tetragonal STO (I4/mcm), Al-for-Ti substitution (Al(Ti)), charge +1, spin 1, about C1 symmetry, nucleus: Sr with 12 O at 2.66 to 2.86 Å, 2.84 Å from the atom with the most spin
functional: PBEsol on HSE06 geometries
remark: some of the distortion may be the host's own
quadrupole coupling eQVzz/h of ⁸⁷Sr: 11.2 MHz
net spin on the atom (in its Voronoi cell): -0.003 electrons